Computed values

Calculations on an inhibitor layer of butylamine (bound by BuNH2 + OH* → C4H10N* + H2O) on amorphous Al2O3 with 7.2×10¹⁴ OH/cm² (1.11 nm² cell) with HSE06-D3(BJ)//r²SCAN+rVV10 (remark: r2SCAN+rVV10 missed its lab check on layers' densities and losses; one patch of a glass that a learned potential made; some protons have moved; the full layer is unfavourable at 200 °C and 100 Pa; the slab has a lower form) yield a ΔE per molecule added, θ = 2.7 → 3.6 nm⁻² of 0.20 eV and a ΔE per molecule added, θ = 3.6 → 4.5 nm⁻² of 0.53 eV.
Calculations on wurtzite AlN doped with 4.17% B on the cation sites ((0001) film at +1% biaxial strain, one quasi-random Al46B2N48 cell, uniform polarization reversal through the layered hexagonal structure) with LDA (remark: the same calculation in r2SCAN+rVV10 missed its lab check; real films switch at far lower fields) yield an intrinsic coercive field from the maximum slope of the switching path, forward of 32.6 MV/cm and an intrinsic Ec from the steepest slope of the path (backward) of 32.5 MV/cm.
With PBEsol (partly with r²SCAN force constants) + T-matrix and Boltzmann transport, we obtain for a silver substitutional (Ag_Si) in c-Si (charge +1, no free-carrier scattering, 1e20 defects/cm³) (remark: the same calculation in r2SCAN missed its lab check on dopants that give free carriers; may not be converged in the phonon mesh; rough, as its electronic state depends on the k-points; the force constants are rough; sensitive to a small gap between the defect's levels) a phonon thermal conductivity at 200 K of 45.9 W/(m·K), a phonon thermal conductivity at 400 K of 29.8 W/(m·K) and a phonon thermal conductivity at 600 K of 22.7 W/(m·K).
With rev-vdW-DF2, we obtain for a single Pt atom adsorbed on the pristine β-Mo2N(001) surface (remark: the same calculation in r2SCAN+rVV10 missed its lab check on barriers) a minimum activation energy for surface diffusion by hopping of 1.717 eV and a surface migration energy by the hopping mechanism, second easiest direction of 1.750 eV.
With r²SCAN+rVV10, we obtain for one Hf atom on free-standing monolayer 1H-WS2 with two neighbouring S vacancies in the upper face (at the transition state for passing through) a signed height from the midplane of the layer, positive above of 0.42 angstrom, a Bader charge on the Hf atom of 1.35 e, a Hirshfeld magnetic moment of Hf of 0.00 Bohr magnetons, a total magnetisation of 0 Bohr magnetons, a r_min(Hf–S) of 2.46 angstrom and a r_min(Hf–W) of 2.52 angstrom.
Calculations on the reaction [C6H6N]* + Ru(tmm)(CO)3 → [C6H6N]Ru(tmm)(CO)2* + CO (Ru(tmm)(CO)3 = tricarbonyl(trimethylenemethane)ruthenium) at a full inhibitor layer of aniline (bound by aniline + OH* → C6H6N* + H2O; 2.3 per nm²), less one molecule per cell, on hydroxylated (-111) surface of monoclinic ZrO2, with 4.5 bridging OH groups per nm² (1.33 nm² cell) with r²SCAN+rVV10 (remark: an unconfirmed saddle) yield a Ru–N distance between the reacting atoms in the transition state of 2.98 angstrom and a Ru–C distance between the reacting atoms in the transition state of 2.70 angstrom.
With rev-vdW-DF2 on r²SCAN+rVV10 geometries, we obtain for the reaction Si-N + H2S → Si-SH + H-N of one molecule with one Si-N bond in amorphous Si3N4 (at the bond with the lowest transition state found) (remark: barely checked against measurements; a learned potential made the glass; probably about 0.2 eV too low, to judge by coupled cluster on molecules; the molecule may have easier ways to react; the molecule is no longer intact at the start) an activation energy relative to the molecule's lowest-energy state next to the bond of 0.43 eV.
Calculations on (2,4-dimethylpentadienyl)(ethylcyclopentadienyl)ruthenium adsorbed on a full inhibitor layer of bis(dimethylamino)dimethylsilane (bound by SiMe2(NMe2)2 + H* → SiC4H12N* + C2H7N; 2.1 per nm²), less one molecule per cell, on amorphous SiO2 with 4.1 OH per nm² (1.45 nm² cell) with ωB97M-V//r²SCAN+rVV10 (remark: not checked against measurements; one patch of a glass that a learned potential made; the reference layer relaxed to a lower form; the slab has a lower form) yield a molecular adsorption energy (negative if bound) of -1.00 eV.